DFT results

When the (110) facet of Al₄Au₃Ca₂Si₂ [Cmmm, orthorhombic] (t_film = 12.2 Å) is calculated with MS0 (remark: doubtful), the D(E) averaged from about 0.2 eV below to about 0.2 eV above EF is 0.365 states/eV per atom. We ran hybrid DFT (HSE06) on the (100) facet of AgAuMg₂Ba [I4mm, tetragonal] (t_film = 8.9 Å) and found that its D(E) averaged from about 0.2 eV below to about 0.2 eV above EF is 0.495 states/eV per atom. We ran DFT (PBEsol) on the (100) facet of Cu₅Ag [Cmmm, orthorhombic] (t_film = 10.9 Å) and found that its D(E) averaged from about 0.2 eV below to about 0.2 eV above EF is 0.306 states/eV per atom. We ran DFT (PBEsol) on the (100) facet of PdHf₂Ge₂ [P4/mbm, tetragonal] (t_film = 9.8 Å) and found that its D(E) averaged from about 0.2 eV below to about 0.2 eV above EF is 0.608 states/eV per atom. When a film, in (101̄0) orientation, of Pt₂Sc₃ (thickness t ≈ 12 Å) is calculated with DFT (r2SCAN), the D(E) averaged from about 0.2 eV below to about 0.2 eV above EF is 0.727 states/eV per atom. When a film, in (100) orientation, of BiMgCa (approximately 9 Å thick, indexed in the unit cell of the ordered structure) is calculated with DFT (PBEsol), the D(E) averaged from about 0.2 eV below to about 0.2 eV above EF is 0.366 states/eV per atom. We ran DFT-LDA on the (110) facet of Al₅AgNi₄ [P4/mmm, tetragonal] (t_film = 8.1 Å) and found that its D(E) averaged from about 0.2 eV below to about 0.2 eV above EF is 0.459 states/eV per atom. When the (100) facet of InAuPd₃ [Cmcm, orthorhombic] (t_film = 6.9 Å) is calculated with DFT (r2SCAN), the D(E) averaged from about 0.2 eV below to about 0.2 eV above EF is 0.483 states/eV per atom. We ran TM on ZnCuHf₄ [P4/mmm, tetragonal] and found that its D(E) averaged from about 0.2 eV below to about 0.2 eV above EF is 0.660 states/eV per atom. We ran hybrid DFT (HSE06) on the (110) facet of CuNi₂Mo [P4/mmm, tetragonal] (t_film = 3.7 Å) and found that its D(E) averaged from about 0.2 eV below to about 0.2 eV above EF is 0.649 states/eV per atom. We ran BEEF-vdW on the (001) facet of RuMgO₄ [P2/c, monoclinic] (t_film = 5.0 Å) and found that its D(E) averaged from about 0.2 eV below to about 0.2 eV above EF is 0.536 states/eV per atom. When HfNb2MoC4 [C2/m] is calculated with DFT (r2SCAN), the D(E) averaged from about 0.2 eV below to about 0.2 eV above EF is 0.405 states/eV per atom. When the (101) surface of MgSc4Al5 [P4/mmm] (9.3 Å film) is calculated with DFT-LDA, the D(E) averaged from about 0.2 eV below to about 0.2 eV above EF is 0.922 states/eV per atom. When the (110) facet of Cr₂FeSe₄ [C2/m, monoclinic] (t_film = 17.0 Å) is calculated with DFT (r2SCAN), the D(E) averaged from about 0.2 eV below to about 0.2 eV above EF is 0.398 states/eV per atom, the spin polarization near EF is 20.16 % and the largest on-site spin moment is 3.272 Bohr magnetons. We ran DFT (PBEsol) on the (010) facet of SnPd₂BaSb [P2₁/m, monoclinic] (t_film = 7.0 Å) and found that its D(E) averaged from about 0.2 eV below to about 0.2 eV above EF is 0.643 states/eV per atom. We ran hybrid DFT (HSE06) on the (11-20) surface of Sc4InBiN2 [P-6m2] (6.6 Å film) and found that its D(E) averaged from about 0.2 eV below to about 0.2 eV above EF is 0.541 states/eV per atom. When the (110) facet of IrFe₂Zr₃ [P4/mmm, tetragonal] (t_film = 4.5 Å) is calculated with hybrid DFT (HSE06), the D(E) averaged from about 0.2 eV below to about 0.2 eV above EF is 0.516 states/eV per atom, the spin polarization near EF is -8.70 % and the largest on-site spin moment is 2.917 Bohr magnetons. We ran DFT (PBEsol) on Pt₄Rh₃Ru₂ [C2/m, monoclinic] and found that its D(E) averaged from about 0.2 eV below to about 0.2 eV above EF is 1.223 states/eV per atom. We ran r²SCAN+rVV10 on the (101) facet of AlZn₄Sc₅ [P4/mmm, tetragonal] (t_film = 6.5 Å) and found that its D(E) averaged from about 0.2 eV below to about 0.2 eV above EF is 0.863 states/eV per atom. When the (010) facet of Al₃AgTi₂ [Cmmm, orthorhombic] (t_film = 6.2 Å) is calculated with v2-sregTM, the D(E) averaged from about 0.2 eV below to about 0.2 eV above EF is 1.012 states/eV per atom. We ran hybrid DFT (HSE06) on the (112̄0) facet of ZnAuLa₂Si₂ [P6̄m2, hexagonal] (t_film = 8.5 Å) and found that its D(E) averaged from about 0.2 eV below to about 0.2 eV above EF is 0.577 states/eV per atom. When the (110) surface of TaPt [P4/mmm] (9.9 Å film) is calculated with r²SCAN+SOC, the D(E) averaged from about 0.2 eV below to about 0.2 eV above EF is 0.686 states/eV per atom. When the (112̄0) facet of Zn₂Au₂YSr [P3̄m1, trigonal] (t_film = 4.5 Å) is calculated with hybrid DFT (HSE06) (remark: doubtful), the D(E) averaged from about 0.2 eV below to about 0.2 eV above EF is 0.708 states/eV per atom. When Sn2GeSi [Ama2] is calculated with optB88-vdW, the D(E) averaged from about 0.2 eV below to about 0.2 eV above EF is 0.090 states/eV per atom.